With r²SCAN-D4/SMD//B3LYP-D4, we obtain for HCl attack on a Cd(OH)(H₂O)₂-TeH cluster representing CdTe with Cd–Te bond rupture in aqueous medium (pathway with the new ligand coordinating to the metal first, 3 additional explicit waters, preformed etchant complex at 1 mol/L) (remark: this method missed its lab check; a structure keeps a stray imaginary mode; includes the metal's uptake of water; the metal may hold too few waters) a Gibbs free energy of the reactant complex relative to the separated reactants at 25 °C of -69.3 kJ mol⁻¹, a ΔG‡(TS1) vs. separated reactants (Cd–Cl formation, 25 °C) of -59.1 kJ mol⁻¹, a ΔG(separated reactants → intermediate) at 25 °C, with the bond still intact and a new ligand other than water on the metal of -84.3 kJ mol⁻¹, a relative free energy of TS2 at 25 °C (Cd-Te cleavage, separated reactants taken as zero) of -24.5 kJ mol⁻¹ and a Gibbs free energy change from the separated reactants to the product complex at 25 °C of -37.6 kJ mol⁻¹. With LC-ωPBE-D3(BJ)/SMD//B3LYP-D4, we obtain for Si–Si hydrolysis of SiH₂F-SiH₃ (silicon cluster model, aqueous, NH₃-assisted) (associative pathway, 3 additional explicit waters, etchant concentration 1 mol/L) (remark: this method missed its lab check) a Gibbs free energy of the reactant complex relative to the separated reactants at 25 °C of 25.9 kJ mol⁻¹, a relative Gibbs free energy of TS1 (Si-O bond forming and 2 H transfers, 25 °C, separated reactants set to zero) of 34.6 kJ mol⁻¹, a G_rel of the 1st intermediate (adduct, T = 25 °C, referenced to separated reactants) of 11.5 kJ mol⁻¹, a relative Gibbs energy of TS2 (Si-Si cleavage, 25 °C, separated reactants = 0) of 52.7 kJ mol⁻¹, a second-intermediate free energy referenced to the free reactants (bond broken, entering group bonded to the centre, 25 °C) of 43.2 kJ mol⁻¹ and a Gibbs free energy change from the separated reactants to the product complex at 25 °C of -90.5 kJ mol⁻¹. With ωB97M-V/SMD//B3LYP-D4, we obtain for the aqueous cleavage of the Si-H bond of SiH2(CH3)-H (a cluster model of hydrogen-rich SiC or SiCO) by F⁻ (associative pathway, 3 additional explicit waters, etchant concentration 1 mol/L) (remark: this method missed its lab check) a Gibbs free energy of the reactant complex relative to the separated reactants at 25 °C of 30.9 kJ mol⁻¹, a ΔG‡(TS1) vs. separated reactants (Si–F formation, 25 °C) of 74.6 kJ mol⁻¹, a ΔG(INT) vs. separated reactants (adduct, 25 °C) of 65.8 kJ mol⁻¹, a relative Gibbs energy of TS2 (Si-H cleavage and H transfer, 25 °C, separated reactants = 0) of 108.9 kJ mol⁻¹ and a Gibbs free energy change from the separated reactants to the product complex at 25 °C of -15.8 kJ mol⁻¹. Calculations on the SiF₃-NHSi(NH₂)₃ + H2O reaction in aqueous solution (Si–N cleavage, silicon nitride cluster model) (microsolvated by 3 additional waters, in pure water, associative channel) with ωB97M-V/C-PCM//B3LYP-D4 (remark: this method missed its lab check) yield a Gibbs free energy of the reactant complex relative to the separated reactants at 25 °C of 17.9 kJ mol⁻¹, a G_rel of the 1st intermediate (adduct, T = 25 °C, referenced to separated reactants) of 15.8 kJ mol⁻¹, a Gibbs free energy change from the separated reactants to the second intermediate, an adduct, at 25 °C of -32.6 kJ mol⁻¹, a Gibbs free energy of TS3 (H transfer) relative to the separated reactants at 25 °C of 24.3 kJ mol⁻¹, a relative Gibbs energy of intermediate 3 (adduct, 25 °C, separated reactants = 0) of -12.7 kJ mol⁻¹ and a ΔG(separated reactants → TS4) at 25 °C (H transfer with Si–N bond breaking) of 7.0 kJ mol⁻¹. Calculations on the splitting of the Si–Si bond of the SiGe model cluster Si(OH)₃-Si(GeH₃)₃ in water with HF₂⁻ as the etching species (associative pathway, 3 additional explicit waters, etchant concentration 1 mol/L) with PBE0-D3(BJ)/SMD//B3LYP-D4 (remark: this method missed its lab check) yield a Gibbs free energy of the reactant complex relative to the separated reactants at 25 °C of 3.5 kJ mol⁻¹, a ΔG‡(TS1) vs. separated reactants (Si–F formation, 25 °C) of 54.2 kJ mol⁻¹, a G_rel of the 1st intermediate (adduct, T = 25 °C, referenced to separated reactants) of 27.1 kJ mol⁻¹, a second-intermediate free energy referenced to the free reactants (bond broken, entering group bonded to the centre, 25 °C) of 3.4 kJ mol⁻¹, a ΔG‡ of TS3 (step with 2 H transfers) with respect to the separated reactants at 25 °C of 24.7 kJ mol⁻¹ and a Gibbs free energy change from the separated reactants to the product complex at 25 °C of -74.1 kJ mol⁻¹. Calculations on Ga–O bond scission in Ga(OH)₂(H₂O)–OSn(OH)₃ (cluster model of In-, Ga-, Zn- or Sn-based oxides like IGZO or ITO) by H₃PO₄ in water (3 extra explicit H2O, [etchant] = 1 M, incoming ligand coordinates to the metal first) with ωB97M-V/SMD//B3LYP-D4 (remark: this method missed its lab check; includes the metal's uptake of water; the metal may hold too few waters; forms with a further bridge, which can be much lower, were left out) yield a Gibbs free energy of the reactant complex relative to the separated reactants at 25 °C of -85.8 kJ mol⁻¹ and a Gibbs free energy change from the separated reactants to the product complex at 25 °C of -82.4 kJ mol⁻¹. Calculations on acid hydrolysis of the Al–Sb bond in the AlSb cluster model AlCl₂(H₂O)-SbH₂ by aqueous H₃O⁺ (3 more waters included explicitly, 1 mol dm⁻³ etchant, proceeds by hydrolysis) with LC-ωPBE-D3(BJ)/SMD//B3LYP-D4 (remark: this method missed its lab check; includes the metal's uptake of water; the metal may hold too few waters) yield a Gibbs free energy of the reactant complex relative to the separated reactants at 25 °C of 23.5 kJ mol⁻¹, a Gibbs free energy of the TS relative to separated reactants, Al-Sb cleavage with H transfer, at 25 °C of 36.3 kJ mol⁻¹ and a Gibbs free energy change from the separated reactants to the product complex at 25 °C of -85.2 kJ mol⁻¹. With ωB97M-V/C-PCM//B3LYP-D4, we obtain for the aqueous cleavage of the Sc-O bond of ScF2(H2O)-OSc(OH)2(H2O) (a cluster model of Sc2O3) by H2O2 (keeping its O-O bond) (3 further explicit waters, etchant at 1 mol/L, a path on which the metal first binds the new group) (remark: this method missed its lab check; includes the metal's uptake of water; the metal may hold too few waters; forms with a further bridge, which can be much lower, were left out) a Gibbs free energy of the reactant complex relative to the separated reactants at 25 °C of -103.0 kJ mol⁻¹, a ΔG‡(TS1) vs. separated reactants (Sc–O formation, 25 °C) of -86.5 kJ mol⁻¹, a Gibbs free energy of the first intermediate (bond intact, new non-water ligand on the metal) relative to the separated reactants at 25 °C of -120.7 kJ mol⁻¹, a Gibbs energy of the 2nd intermediate with respect to the infinitely separated reactants at 25 °C (bond retained, new group other than water coordinated to the metal) of -126.3 kJ mol⁻¹, a ΔG of INT3 vs. separated reactants (bond intact, new ligand other than H2O on the metal, 25 °C) of -116.0 kJ mol⁻¹ and a TS4 Gibbs energy ΔG referenced to the separate reactants at 25 °C (Sc–O bond rupture) of -71.0 kJ mol⁻¹. Calculations on the Si(GeH₃)₂(OH)-GeH₃ + H₂SO₅ reaction in water (Si–Ge bond oxidation, cluster model of SiGe) (stepwise oxidation mechanism, with 3 additional explicit waters, etchant as a preformed complex at 1 M) with ωB97M-V/C-PCM//B3LYP-D4 (remark: this method missed its lab check) yield a Gibbs free energy of the reactant complex relative to the separated reactants at 25 °C of 18.7 kJ mol⁻¹, a ΔG(INT) vs. separated reactants (adduct, 25 °C) of 84.9 kJ mol⁻¹, a TS2 Gibbs energy relative to the reactant asymptote, Ge-O forming, Si-Ge breaking, O-O breaking, 2 H transfers, 25 °C of 83.9 kJ mol⁻¹ and a Gibbs free energy change from the separated reactants to the product complex at 25 °C of -429.7 kJ mol⁻¹. Calculations on the aqueous cleavage of the Si-O bond of SiF3-OSiH3 (a cluster model of SiO2) by water (4 further explicit waters, in pure water, associative path) with LC-ωPBE-D3(BJ)/SMD//B3LYP-D4 (remark: this method missed its lab check) yield a Gibbs free energy of the reactant complex relative to the separated reactants at 25 °C of 30.2 kJ mol⁻¹, a ΔG‡(TS1) vs. separated reactants (Si–O formation, 25 °C) of 34.5 kJ mol⁻¹, a G_rel of the 1st intermediate (adduct, T = 25 °C, referenced to separated reactants) of 10.3 kJ mol⁻¹, a Gibbs free energy change from the separated reactants to the second intermediate, an adduct, at 25 °C of 6.3 kJ mol⁻¹, a ΔG(isolated reactants → TS3) at 25 °C with Si-O bond breaking and H transfer in TS3 of 38.3 kJ mol⁻¹ and a Gibbs free energy change from the separated reactants to the product complex at 25 °C of 14.4 kJ mol⁻¹. Calculations on the aqueous cleavage of the In-N bond of InCl2(H2O)-NHIn(OH)2(H2O) (a cluster model of InN) by F⁻ (3 further explicit waters, etchant at 1 mol/L, a path on which the metal first binds the new group) with LC-ωPBE-D3(BJ)/SMD//B3LYP-D4 (remark: this method missed its lab check; includes the metal's uptake of water; the metal may hold too few waters; forms with a further bridge, which can be much lower, were left out) yield a Gibbs free energy of the reactant complex relative to the separated reactants at 25 °C of -12.8 kJ mol⁻¹, a ΔG‡(TS1) vs. separated reactants (In–F formation, 25 °C) of 13.4 kJ mol⁻¹, a ΔG(separated reactants → intermediate) at 25 °C, with the bond still intact and a new ligand other than water on the metal of -21.4 kJ mol⁻¹, a relative free energy of TS2 at 25 °C (In-N cleavage, separated reactants taken as zero) of 52.4 kJ mol⁻¹ and a Gibbs free energy change from the separated reactants to the product complex at 25 °C of -31.7 kJ mol⁻¹. With LC-ωPBE-D3(BJ)/SMD//B3LYP-D4, we obtain for H₃O⁺-promoted acid hydrolysis of the Si-Cl bond of the halogen-etched Si model cluster Si(SiH₃)₃-Cl in water (associative pathway, 4 additional explicit waters, etchant concentration 1 mol/L) (remark: this method missed its lab check; probably too high, as the hydronium must stay beside the bond) a Gibbs free energy of the reactant complex relative to the separated reactants at 25 °C of 29.9 kJ mol⁻¹, a ΔG(INT) vs. separated reactants (adduct, 25 °C) of 46.0 kJ mol⁻¹, a Gibbs free energy of TS2 (Si–Cl bond cleavage with 2 H transfers) relative to the separated reactants at 25 °C of 50.9 kJ mol⁻¹ and a Gibbs free energy change from the separated reactants to the product complex at 25 °C of 47.6 kJ mol⁻¹. With ωB97M-V/SMD//B3LYP-D4, we obtain for acid hydrolysis of the Zr–O bond in the ZrO₂ cluster model Zr(OH)₃-OZr(OH)₃ by aqueous H₃O⁺ (2 more waters included explicitly, 1 mol dm⁻³ etchant, proceeds by hydrolysis) (remark: this method missed its lab check; includes the metal's uptake of water; the metal may hold too few waters; forms with a further bridge, which can be much lower, were left out) a Gibbs free energy of the reactant complex relative to the separated reactants at 25 °C of -97.2 kJ mol⁻¹, a free energy change from the separate reactants to the Zr-O bond-breaking transition state at 25 °C of -50.6 kJ mol⁻¹ and a Gibbs free energy change from the separated reactants to the product complex at 25 °C of -60.1 kJ mol⁻¹. Calculations on the O–O-preserving pathway for W–N cleavage by H₂O₂(aq) in a WO₂(OH)-NHWO₂OH cluster representing the oxidized surface of tungsten nitride (3 extra explicit H2O, [etchant] = 1 M, incoming ligand coordinates to the metal first) with ωB97M-V/SMD//B3LYP-D4 (remark: this method missed its lab check; includes the metal's uptake of water; the metal may hold too few waters; forms with a further bridge, which can be much lower, were left out) yield a Gibbs free energy of the reactant complex relative to the separated reactants at 25 °C of -35.6 kJ mol⁻¹, a ΔG‡(TS1) vs. separated reactants (W–O formation, 25 °C) of -34.1 kJ mol⁻¹, a ΔG(separated reactants → intermediate) at 25 °C, with the bond still intact and a new ligand other than water on the metal of -42.5 kJ mol⁻¹, a relative free energy of TS2 at 25 °C (W-N cleavage, separated reactants taken as zero) of -15.3 kJ mol⁻¹ and a Gibbs free energy change from the separated reactants to the product complex at 25 °C of -118.9 kJ mol⁻¹. With LC-ωPBE-D3(BJ)/SMD//B3LYP-D4, we obtain for F⁻-induced Si-N bond rupture with NH₄⁺ present in the Si(CH₃)(OH)₂-NHSiH₃ cluster model of SiCN in aqueous media (microsolvated by 3 additional H2O, c(preassociated etchant) = 1 mol/L, associative path) (remark: this method missed its lab check) a Gibbs free energy of the reactant complex relative to the separated reactants at 25 °C of 21.4 kJ mol⁻¹, a ΔG‡(TS1) vs. separated reactants (Si–F formation, 25 °C) of 62.9 kJ mol⁻¹, a G_rel of the 1st intermediate (adduct, T = 25 °C, referenced to separated reactants) of 47.5 kJ mol⁻¹, a Gibbs free energy of the second transition state (H transfer) relative to the separated reactants at 25 °C of 59.9 kJ mol⁻¹, a Gibbs free energy change from the separated reactants to the second intermediate, an adduct, at 25 °C of 36.4 kJ mol⁻¹ and a TS3 free energy vs. free reactants (Si-N bond rupture, 25 °C) of 40.5 kJ mol⁻¹. Calculations on OH⁻-mediated Si–O bond scission in the SiO₂ model cluster SiF₃-OSiH₃ in water (with 1 more explicit water and 1 M etchant, adduct-forming associative path) with PBE0-D3(BJ)/SMD//B3LYP-D4 (remark: this method missed its lab check; with so few waters the separated reactants lie too high, so the etchant seems too reactive) yield a Gibbs free energy of the reactant complex relative to the separated reactants at 25 °C of 30.4 kJ mol⁻¹, a ΔG(INT) vs. separated reactants (adduct, 25 °C) of -103.2 kJ mol⁻¹, a Gibbs free energy of TS2 (Si–O bond cleavage with H transfer) relative to the separated reactants at 25 °C of -24.2 kJ mol⁻¹ and a Gibbs free energy change from the separated reactants to the product complex at 25 °C of -93.3 kJ mol⁻¹.